First-principles data

With PBEsol, we obtain for the (110) facet of Sn6CuAu3Pd2 (space group C2/m, No. 12) (8.2 Å thick layer) a surface energy γ of 0.95 J/m².
Calculations on the (110) facet of HgYb (space group Pm-3m, No. 221) (15.6 Å thick layer) with MS-PBEl (remark: doubtful: it includes the strain energy of another functional's geometry) yield a surface energy γ of 0.74 J/m².
Calculations on a Fe atom occupying a Ge lattice site (Fe_Ge) in Zr3GeO8 (space group I-42m, No. 121) (substituted fraction x = 1/4) with r2SCAN yield a net spin magnetic moment per cell of 4 μ_B and a largest local magnetic moment (spin contribution) of 3.181 μ_B.
With r2SCAN, we obtain for Ge substituting for Al in Fe5Al2Si (space group Fmmm) (1 in 8) (remark: doubtful: the cells may be in different spin or electronic states, so their differences needn't come from the stated change) an energy of substitution of 0.15 eV.
With r2SCAN, we obtain for PtAg (space group P4/nmm) a unit-cell parameter a of 2.788 Å, a unit cell dimension c of 8.301 Å, a ρ_calc of 15.59 g/cm^3, a mean distance to the closest neighbouring atom of 2.788 Å and a min. internuclear distance of 2.788 Å.
Calculations on Th3P4-type La3S4 with r2SCAN+SOC (remark: doubtful: the average over energy may be far from the value at the Fermi level itself, and can even change the other way) yield a DOS near E_F (about ±0.4 eV) of 0.673 states/eV per atom.
Calculations on a neutral Zr-on-Hf antisite (Zr_Hf) (site 2 of 3) in Hf3ZrC2Sn2 (space group P3m1, No. 156) (calculated in a cell of 32 atoms) with r2SCAN yield a DOS near E_F (about ±0.4 eV) of 0.347 states/eV per atom.
With r2SCAN, we obtain for a Cd atom occupying an Ag lattice site (Cd_Ag) in AgPt4Ca (space group F-43m, No. 216) (substituted fraction x = 1/8) (remark: doubtful) a DOS near E_F (about ±0.4 eV) of 0.502 states/eV per atom.
Calculations on Pb4Zr3HfMg8 (space group I4/mmm, No. 139) with PET-MAD-S 1.6 (machine-learned potential) yield a mean atomic volume of 22.3 Å3/atom.
Calculations on the (100) facet of Pt6IrFe (space group I4/mmm, No. 139) (3.9 Å thick layer) with PBEsol (remark: doubtful: the result may have an error that comes from the set-up or the analysis) yield a largest local magnetic moment (spin contribution) of 3.139 μ_B.
With r2SCAN, we obtain for MoW3GeSi7 (space group Imm2, No. 44) a DOS near E_F (about ±0.4 eV) of 0.108 states/eV per atom.
Calculations on the (001) facet of InSc2N (space group Cmcm, No. 63) (11.2 Å thick layer) with HSE06 yield a theoretical band gap E_g of 0.00 eV.
Calculations on the (11-20) facet of NaKPH (space group P3m1, No. 156) (12.4 Å thick layer) with LDA yield an electron affinity (EA) of 2.04 eV.
With GAM, we obtain for a neutral missing Cs atom (v_Cs) (8-fold site) in OsCs3O4 (space group I4/mmm, No. 139) (vs. pure elements, 32 atoms/cell) (remark: doubtful: it includes the strain energy of another functional's geometry) a formation enthalpy of 1.34 eV.
With LDA, we obtain for an Ag atom occupying a Mg lattice site (Ag_Mg) (site 3 of 3) in Zn3Mg5O8 (space group P2/m, No. 10) (substituted fraction x = 1/10) (remark: doubtful: it includes the strain energy of another functional's geometry) an energy of substitution of 6.77 eV.
With HSE06, we obtain for CoPdAu2Sn4 (space group C2/m) (remark: doubtful: it includes the strain energy of another functional's geometry) an enthalpy of formation of -0.18 eV atom⁻¹.